DFT results

| formula | space group | system | theory | remark | result |
|---|---|---|---|---|---|
| orthorhombic Ca3Al2Ge2 | Immm, No. 71 | crystal structure from r²SCAN, cell edges a, b, c in order of increasing length | LAK | - | ballistic conductance per area (across the (111) plane) 0.248 ×10¹⁵ S/m² |
| gas-phase ion-pair formation e⁻ + GeMe3Br → GeMe3⁺ + Br⁻ + e⁻ | - | - | CCSD(T)//ωB97X-D3(BJ) | not checked against measurements | thermochemical threshold energy at 0 K 6.95 eV |
| m-HfO2 (space group P21/c) with substitutional Ta at 3.12% of cation sites and N at 1.56% of anion sites | - | fully relaxed, single Hf31TaO63N SQS | r2SCAN+rVV10 | - | mean static permittivity (at fixed strain) 17.7; lowest principal static permittivity (at fixed strain) 14.3; middle principal static permittivity (at fixed strain) 18.6; highest principal static permittivity (at fixed strain) 20.0 |
| tetragonal HfGeTe | P4/nmm, No. 129 | r2SCAN-optimized geometry | r2SCAN with spin–orbit coupling + Boltzmann transport with a constant relaxation time | the same calculation in r2SCAN missed its lab check on Hall coefficients for a constant mean free path; so anisotropic that a polycrystal's value can lie far from the mean | ordinary weak-field Hall coefficient at 295 K (negative if electron-like) (field along a) -1.69 ×10⁻¹⁰ m³/C; ordinary weak-field Hall coefficient at 295 K (negative if electron-like) (field along c) 2.38 ×10⁻¹⁰ m³/C; ordinary weak-field Hall coefficient at 295 K (negative if electron-like) (averaged over directions) -0.332 ×10⁻¹⁰ m³/C |
| hydroxylated α-Al2O3(0001), with 15.3 bridging OH per nm² | - | ordered monolayer of the silanetriol C10H7F17O3Si (O-H* + R-Si(OH)3 → O-Si(OH)2R* + H2O, R = 1H,1H,2H,2H-perfluorodecyl) | r2SCAN+rVV10 on rev-vdW-DF2 geometries | this kind of calculation missed its lab check; the silanes aren't cross-linked | packing density with the lowest energy per molecule (out of 2.56 and 3.41) 2.56 molecules/nm² |
| isolated W adatom on W(110) | - | - | r2SCAN+rVV10 | this method missed its lab check on barriers | hopping diffusion barrier in the easiest direction 0.969 eV |
| single chlorine atom on the (111) face of aluminum | - | - | r2SCAN+rVV10 | this method missed its lab check on barriers | hopping diffusion barrier in the easiest direction 0.170 eV |
| hydroxylated wurtzite ZnO(0001), with 5.6 bridging OH per nm² | - | reaction HfCl4 → HfCl3* + Cl*, 1.08 nm² cell | r2SCAN+rVV10 | this method missed its lab check on barriers; includes a rearrangement of the surface; the polar slab has an unscreened field | activation barrier (from the adsorbed state) 0.49 eV |
| amorphous InGaZnO4 | - | O atom (bonded to 1 In, 1 Ga and 2 Zn; 2.59 Å from the defect) at an O vacancy holding two H (charge 0; as two H on metals; the missing O was bonded to 2 In, 1 Ga and 1 Zn; nearest metals In at 2.1 Å, Zn at 2.2 Å, Ga at 2.3 Å, In at 2.6 Å and Zn at 3.0 Å) | r²SCAN | such values missed their lab check; a learned potential made the glass | quadrupole coupling C_Q of ¹⁷O -2.64 MHz; field-gradient asymmetry η 0.87 |
| low-cristobalite SiO2(101) carrying 4.9 single (Q³) SiOH groups per 100 Å² | - | reaction O-InMe2* + O → O-InMe(CH2)* + OH (hydrogen abstraction by a radical; following O-H* + InMe3 → O-InMe2* + CH4; the grafted In is bonded to one O and one OH of the surface), 1.63 nm² supercell | r2SCAN+rVV10 | - | highest occupied level of the slab (before the step, relative to vacuum) -6.59 eV; lowest unoccupied level of the slab (before the step, relative to vacuum) -1.40 eV; change in the cell's outward dipole (at the transition state, from the surface before the step) 0.00 e Å |
| Cu(111) (bare) versus SiOCH, represented by methylated amorphous SiO2 with 2.8 Si–CH3 and 1.4 OH per nm² | - | initial uptake of bis(ethylcyclopentadienyl)ruthenium after the inhibitor hexanethiol (100 Pa; a layer with a one-molecule gap in each cell wherever it stays), precursor pressure of 10 Pa | transition-state theory on rev-vdW-DF2//r2SCAN+rVV10 (no better than guessing on published processes) | this method missed its lab check on sticking probabilities; first steps on ideal surfaces, not a film's selectivity; one patch of a glass that a learned potential made; the slab may have a lower form; this approach missed its lab check on selectivity; uptake on Cu(111) is rough; uptake on SiOCH may be too high | log10 of the uptake rate on Cu(111) over that on SiOCH (250 °C) -11.4 |
| Rh(acac)(cod) adsorbed on Rh(111) | - | acac: acetylacetonate, cod: 1,5-cyclooctadiene | r2SCAN+rVV10//rev-vdW-DF2 | the same calculation in rev-vdW-DF2 missed its lab check; the slab's lower magnetic state isn't used | adsorption energy (negative if bound) -3.38 eV; formation energy (against Rh(s), CH4(g), H2O(g) and H2(g)) 11.78 eV |
| Si(100)-(2×1), with one H on each dimer atom | - | reaction Ru(tmm)(CO)3 → Ru(tmm)(CO)2* + CO (Ru(tmm)(CO)3 = tricarbonyl(trimethylenemethane)ruthenium), 1.18 nm² cell | HSE06-D3(BJ)//r2SCAN+rVV10 | r2SCAN+rVV10 missed its lab check on barriers | activation barrier (from the adsorbed state) 1.68 eV; transition-state energy (relative to the separated reactants) 1.19 eV |
| N on O's site in amorphous In-Ga-Zn oxide (In:Ga:Zn = 1:1:4) | - | at an O site originally bonded to Zn at 1.97 Å, Zn at 1.97 Å, In at 2.08 Å, In at 2.48 Å, Fermi level at the conduction band minimum, against ½N2 and ½O2 | DD-PBE0 | a learned potential made the glass; not checked against measurements, and a related check on crystals missed; one site in one model | formation energy (charge +1) 5.70 eV; formation energy (charge -1) 3.55 eV |
| an extra Ba atom in amorphous Si3N4 | - | charge 0, mean over cells | HSE06 on r2SCAN geometries | not checked against measurements; a learned potential made the glass; the guest binds to a flaw of the glass in some cells; a lower path may be missing | barrier to migrate 10 Å from its lowest site 7.90 eV |
| gas-phase reaction SiHCl3 + (CH3)2NNH2 → SiHCl2NHN(CH3)2 + HCl | - | - | transition-state theory with Eckart tunneling on CCSD(T)//ωB97X-D3(BJ) | the same calculation in ωB97M-V missed its lab check on rates | log10 of the rate constant in cm³ molecule⁻¹ s⁻¹ (100 °C, high-pressure limit) -22.8; log10 of the rate constant in cm³ molecule⁻¹ s⁻¹ (200 °C, high-pressure limit) -21.2; log10 of the rate constant in cm³ molecule⁻¹ s⁻¹ (300 °C, high-pressure limit) -20.2; log10 of the rate constant in cm³ molecule⁻¹ s⁻¹ (400 °C, high-pressure limit) -19.4 |